With hybrid DFT (HSE06), we obtain for amorphous indium silicon oxide (In:Si = 14:1 in atomic ratio) with interstitial hydrogen (152-atom sample no. 4, Fermi level at the conduction band minimum, against ½H2) (remark: a learned potential made the glass; not checked against measurements) a ΔE_f of the most stable configuration among the sites, q = +1 of -1.34 eV and a formation energy at the energetically preferred site for net charge -1, taking only the hydride form for the -1 state of 1.53 eV.

Calculations on CH3CH(CH3)OH(ads) on PF3-precovered Ru(0001) with a PF3 areal density of 2.9 × 10^14 cm⁻² (1.02 nm² cell) with rev-vdW-DF2 (remark: this method missed its lab check on clean surfaces) yield a surface binding energy of the adsorbate, E_b (negative if bound) of -1.09 eV and a shift in adsorption energy vs. the clean surface (positive if weaker) of -0.18 eV.

Calculations on an ordered monolayer of the amine C10H6F17N (R-NH2 → RNH2*, R = 1H,1H,2H,2H-perfluorodecyl) on bare Ta(110) substrate (2.61 molecules per nm², 1 per cell) with rev-vdW-DF2 (remark: this kind of calculation missed its lab check; such changes were mostly too negative) yield a coating-induced work function change of -1.39 eV.

With hybrid DFT (HSE06), we obtain for Rh on Al's site in α-Al2O3 [R-3c] (charge +2, spin 1, about C1 symmetry, nucleus: O with 3 Al at 1.89 to 2.06 Å and 1 Rh at 1.90 Å, 1.9 Å from the atom with the most spin) a ¹⁷O HFC principal value A_ii (lowest in magnitude) of 6.41 MHz, an intermediate-magnitude principal value of the ¹⁷O hyperfine tensor of 7.36 MHz, a ¹⁷O HFC principal value A_ii (greatest in magnitude) of -39.0 MHz and a core-polarization contribution to the ¹⁷O isotropic hyperfine coupling constant of 11.9 MHz.

With DFT (r2SCAN), we obtain for an O atom (bonded to 1 In, 1 Ga and 1 Zn; 2.83 Å from the defect) at an O vacancy holding two H (charge 0; as two H on metals; the missing O was bonded to 3 Ga and 1 Zn; nearest metals Ga at 1.7 Å, Ga at 2.0 Å, Ga at 2.4 Å, Zn at 2.7 Å and Ga at 3.5 Å) in amorphous 1:4:1 indium-gallium-zinc oxide (remark: such values missed their lab check; a learned potential made the glass) a NQCC C_Q for ¹⁷O of 5.16 MHz and a η_Q of 0.58.

With rev-vdW-DF2, we obtain for the elementary step BH3(ad) → BH2(ad) + H(ad) on acac-modified Mo(110) (ligand density 2.3 nm⁻²) (1.75 nm² cell, acac: acetylacetonate) (remark: not checked against measurements; the layer rearranges into a higher form than its reference, and a lower one may exist; the layer has a lower arrangement that the search missed) a reaction energy at infinite separation of the adsorbed species of 0.00 eV.

Calculations on an O atom (bonded to 3 In and 1 Ga at 1.86 to 2.32 Å) in amorphous 3:2:1 indium-gallium-zinc oxide (defect-free, quenched sample 6) with LAK on r2SCAN geometries (remark: such values missed their lab check; a learned potential made the glass) yield a NQCC C_Q for ¹⁷O of -3.51 MHz.

Calculations on an O atom (bonded to C, and to Ga of the surface; accepting an H bond from O) of intact adsorbed HCOOH on hydroxylated (010) surface of β-Ga2O3 with OH densities of 5.8 nm⁻² (terminal) and 5.8 nm⁻² (bridging) (coverage 0.73 per nm²) with r2SCAN ΔSCF on r2SCAN+rVV10 geometries (remark: not checked against measurements; partly dissociated, with a bond stretched by over 18%; at best metastable, as a reacted form is lower) yield a ΔBE(O 1s) vs. O bonded to C in HCOOH(g) of -1.06 eV, an initial-state component of the O 1s binding energy shift with respect to O bound to C in gaseous HCOOH of 0.86 eV and a final-state term of ΔBE(O 1s) vs. gas-phase HCOOH (reference O bonded to C) of -1.92 eV.

Calculations on a Zr dopant on an Al site neighboring H at an interstitial site in aluminum nitride (charge +1, spin 1/2, about Cs symmetry, nucleus: N with 4 Al at 1.90 to 1.92 Å and 1 H at 2.04 Å, 2.04 Å from the atom with the most spin, mean of 2 alike) with DD-PBE0 on HSE06 geometries (remark: this charge is never the stable one) yield an isotropic ¹⁴N hfcc of 13.3 MHz, an axial part b of the ¹⁴N hyperfine interaction (A∥ = a_iso + 2b) of 4.54 MHz, a ¹⁴N NQCC of 0.39 MHz and a spin density integrated over the atom's Voronoi cell of 0.083 electrons.

With transition-state theory on RPBE//r2SCAN+rVV10, we obtain for the reaction AlCl3 → AlCl2* + Cl* (dissociative adsorption) on bare Pt(111) (1.07 nm² cell) (remark: r2SCAN+rVV10 missed its lab check on barriers; its electronic state is in doubt) a log10[k(100 °C)/s⁻¹], starting from the adsorbed state of 7.7, a log10[k(200 °C)/s⁻¹], starting from the adsorbed state of 8.8, a log10[k(300 °C)/s⁻¹], starting from the adsorbed state of 9.5 and a log10[k(400 °C)/s⁻¹], starting from the adsorbed state of 10.0.

Calculations on the reaction PH2C(CH3)3(g) → PHC(CH3)3* + H* (dissociative adsorption) at the two atoms of one dimer (bare As and bare As) on clean AlAs(001)-c(4×4)β (the dimer is the middle one of its block, 1.28 nm² cell) with HSE06-D3(BJ)//r2SCAN+rVV10 (remark: its k-points omit Γ, so the gap may be too wide; other bonds change too) yield a calculated E_LUMO − E_HOMO of the thin slab with the products on the surface (surface states counted) of 1.13 eV.

With r2SCAN ΔSCF on r2SCAN+rVV10 geometries, we obtain for a C atom (bonded to H, N and C; one of 2 alike) of intact adsorbed pyridine on aminated m-HfO2(001) surface with bridging NH2 and bridging OH coverages of 3.8 and 3.8 nm⁻², respectively (coverage 0.95 per nm²) (remark: its lab check passed, but had no case like this; the surface is metastable, as it has a lower form; less sure, as electrons probably drifted into a level that the hole pulls down) a C 1s core-level binding energy (CLBE, from the surface's pre-adsorption vacuum level, aligned to one measured peak) of 290.59 eV.

Calculations on the reaction N2H4 → NHNH2* + H* (dissociative adsorption) on bare Ag(111) (1.15 nm² cell) with r2SCAN+rVV10 yield a d(H–N) at the TS (bond cleaved) of 1.80 Å and a lower bound on the imaginary vibrational wavenumber of the transition state of 1073 cm-1.

With LAK on r2SCAN geometries, we obtain for a Zn atom (bonded to 4 O; 2.71 Å from the defect) at interstitial H (charge -1; as a hydroxyl; nearest metals Zn at 2.5 Å, Zn at 2.6 Å, Ga at 2.6 Å, Zn at 2.7 Å and Zn at 3.0 Å) in amorphous 5:1:6 indium-gallium-zinc oxide (remark: such values missed their lab check; a learned potential made the glass; it may ionize in a larger cell; metals trap two of the electrons, and in HSE06 such forms are almost never as stable as charge +1; includes a lasting rearrangement of the glass) a ⁶⁷Zn quadrupole coupling constant (C_Q) of 38.8 MHz.

With r2SCAN with semicore states, we obtain for an O atom (bonded to 3 In at 2.02 to 2.12 Å) in amorphous ternary oxide containing indium and gallium in a mole ratio of 1 to 2 (defect-free, quenched sample 3) (remark: such values missed their lab check; a learned potential made the glass) a NQCC C_Q for ¹⁷O of 5.74 MHz.

Calculations on the reaction IrCp(CO)2* + O* → IrCp(CO)* + CO2* on Ir(100) with optB88-vdW//rev-vdW-DF2 (remark: this method puts whole depositions too far uphill; an adsorbate's ring lies on the surface, and has nearly left its metal) yield a reaction energy at infinite separation of the adsorbed species of 0.50 eV.

Calculations on self-trapped holes (a peroxide at charge +2) in amorphous In-Ga oxide (In:Ga = 1:5) (on atoms within a few Å of an O site at the top of the valence band, originally bonded to Ga at 1.85 Å, Ga at 1.90 Å, In at 2.23 Å, Fermi level at the conduction band minimum, against the perfect film) with hybrid DFT (HSE06) (remark: a learned potential made the glass; not checked against measurements, and a related check on crystals missed; one site in one model) yield a ΔE_f (charge +2) of 4.52 eV.

With DFT (r2SCAN), we obtain for calcium- and zirconium-codoped wurtzite AlN, with 8.33% and 8.33% of cation sites occupied, respectively ((0001) film at +2% biaxial strain, one quasi-random Al40Ca4Zr4N48 cell, uniform polarization reversal through the layered hexagonal structure) (remark: not checked against measurements) a switching barrier E_b of 245.0 meV per formula unit, a total energy change on polarization reversal with the dopant configuration frozen of 11.2 meV per formula unit and a P_s = ΔP/2 along the c axis of 111.3 μC/cm².

With HSE06 on r2SCAN geometries, we obtain for GaSb (F-43m) with Si on 6.25% of the Ga sites (1.1×10²¹ cm⁻³) (periodic array of neutral dopants, at the undoped r2SCAN+rVV10 lattice, no spin-orbit coupling) (remark: this method missed its lab check) a calculated electron-induced band gap change in the pristine host (jellium model, equal carrier density) of -0.010 eV.

Calculations on a Ti dopant on a Hf site in HZO [Pc, No. 7] (net spin 2 μB at charge +2 and 1 μB at charge +1) with HISS (remark: the same atoms are lower as another defect; the host also self-traps holes; such values missed their lab check) yield a vertical photoionisation energy for hole release from charge state +2 of 2.40 eV.

Calculations on an H on metal at an O vacancy holding one H (charge +1) in amorphous 3:1:2 indium-gallium-zinc oxide with LAK on r2SCAN geometries (remark: such values missed their lab check, which had only other elements; a learned potential made the glass; some sites aren't minima in HSE06; some sites include a lasting rearrangement of the glass) yield a size of the quadrupole coupling C_Q of ²H, mean over the 3 sites where it's bonded to 1 In and 1 Ga of 0.062 MHz.

Calculations on an ordered monolayer of the thiol C6HF5S (R-SH → RS* + ½ H2, R = pentafluorophenyl) on bare Ni(111) substrate (3.85 molecules per nm², 2 per cell) with r2SCAN+rVV10 on rev-vdW-DF2 geometries (remark: not checked against measurements; uncertain by about 0.2 μB) yield a Δμ_spin of the ferromagnetic slab (coated − uncoated) of -0.6 μB per molecule.

Calculations on S at an interstitial site in zirconium nitride [Fm-3m, No. 225] (most stable site, S takes a site of N and pushes that atom out, S next to 6 Zr, host N displaced off the lattice sites, S taken from H2S with release of H2) with r2SCAN+rVV10 on rescaled r2SCAN geometries (remark: not checked against measurements; the lowest interstitial has a host atom off its site, which may take a high barrier to reach; in the undisturbed crystal it would dissolve less, bind to vacancies much more strongly and perhaps move faster; the small cell strains the interstitial, raising its energy) yield a solution energy E_sol excluding zero-point energy of 5.14 eV and an energy of solution corrected for zero-point vibrations using r2SCAN frequencies of 5.08 eV.

With DD-PBE0, we obtain for an H-occupied O vacancy in amorphous Ga-Zn oxide with Ga:Zn = 5:1 (mean over sites, Fermi level at the conduction band minimum, against ½O2 and ½H2) (remark: a learned potential made the glass; not checked against measurements; at some sites another trap is over 1 eV lower) a ΔE_f (charge -1) of 3.83 eV.

With rev-vdW-DF2, we obtain for decomposition of adsorbed SiF2CH3 to adsorbed CH3 and adsorbed SiF2 on Si/Ti-terminated Ti5Si3(0001) (remark: this method missed its lab check; the program warned about an electronic state) an intrinsic activation energy of the surface step, from the adsorbed reactant of 1.57 eV.

Calculations on an O atom (bonded to 2 Al at 1.70 to 1.72 Å with an angle of 132°; 2.9 Å from the defect's centre; 4.7 Å into the amorphous Al2O3 from the interface) at an O vacancy (charge +2; 1.9 Å into the amorphous Al2O3 from the interface) in a stack of non-crystalline Al2O3 on (001)-oriented In2O3 in the bixbyite structure with PBEsol ΔSCF on HSE06 geometries (remark: atoms' shifts narrowly missed their lab check; one small model of the interface; includes a wider rearrangement of the stack; includes this model's interface dipole) yield a core-level O 1s binding-energy shift (relative to the mean line inside the bixbyite In2O3 without the defect) of -0.10 eV, an initial-state part of the O 1s shift (relative to the mean line inside the bixbyite In2O3 without the defect) of -1.50 eV and a final-state (screening) part of the O 1s shift (relative to the mean line inside the bixbyite In2O3 without the defect) of 1.40 eV.

Calculations on a Ru atom (bonded to 4 O) of intact adsorbed RuO4 on bare Pd(111) (coverage 0.95 per nm²) with PBEsol ΔSCF on r2SCAN+rVV10 geometries (remark: not checked against measurements; less sure for a transition metal in a compound) yield a Ru 3d5/2 BE shift from Ru with 4 bonded O neighbors in RuO4 vapor (WF of the adsorbate-free surface added) of -6.68 eV.

With DFT (r2SCAN), we obtain for a Ga atom (bonded to 4 O; 3.87 Å from the defect) at interstitial H (charge +1; as a hydroxyl; nearest metals Ga at 2.4 Å, Zn at 2.5 Å, Zn at 2.6 Å, Ga at 2.8 Å and Ga at 3.1 Å) in amorphous ternary oxide containing gallium and zinc in a mole ratio of 2 to 1 (remark: such values missed their lab check; a learned potential made the glass) a ⁷¹Ga NMR quadrupolar coupling parameter C_Q of 23.4 MHz and a η_Q of 0.87.

Calculations on a freestanding (101)-oriented tetragonal Hf0.5Zr0.5O2 (P42/nmc) thin film with a thickness of 6 cation layers (indexed on a 3.6 × 3.6 × 5.2 Å cell, Hf and Zr in alternate planes, with 2 H2O taken up on each face, doped with 1 La for Hf and 1 interstitial H per 45 Å² cell, dopants in the outermost cation layer at the face with the higher vacuum level before doping) with r2SCAN+rVV10 (remark: this method missed its lab check) yield a La segregation energy with respect to the middle of the slab (negative values favour segregation) of -1.803 eV per La.

Calculations on the reaction Cu(hfac)(vtms)* → Cu(vtms)* + hfac* on Al-terminated θ-CuAl2(001) precovered with 1.6 hfac per nm² (1.83 nm² cell, hfac: hexafluoroacetylacetonate, vtms: vinyltrimethylsilane, SiC5H12) with RPBE//rev-vdW-DF2 (remark: the layer rearranges into a higher form than its reference, and a lower one may exist; it binds differently on the clean surface) yield a TS energy shift, covered minus clean surface, gas-referenced of 2.47 eV.

With HSE06-D3(BJ)//r2SCAN+rVV10, we obtain for the reaction O-Pd(acac)* + HCOOH → O-Pd(O2CH)* + Hacac (co-reactant's ligand exchange; following O-H* + Pd(acac)2 → O-Pd(acac)* + Hacac; the grafted Pd is bonded to one O and one OH of the surface) on (101) surface of α-cristobalite SiO2 with 4.9 Q³ silanols per nm² (1.63 nm² cell) a calculated thin-slab band gap with surface states for the starting surface of 4.13 eV, a highest occupied orbital energy E_HOMO of the unreacted slab (vacuum level at zero) of -6.68 eV, a vacuum-aligned lowest empty level of the slab before the surface reaction of -2.55 eV and a calculated thin-slab band gap with surface states for the activated complex of 3.41 eV.

With harmonic transition-state theory on optB88-vdW//rev-vdW-DF2, we obtain for Rh(PF3)_ads → Rh_ads + PF3_ads on rhodium (100) (remark: the same calculation in rev-vdW-DF2 missed its lab check on barriers; a ligand is bound by another atom than usual; the saddle is mainly another motion than the bond's breaking) a log₁₀ of the forward rate constant k_f (s⁻¹) at 200 °C of 12.0, a log₁₀ of the forward rate constant k_f (s⁻¹) at 300 °C of 12.0 and a log₁₀ of the forward rate constant k_f (s⁻¹) at 400 °C of 12.0.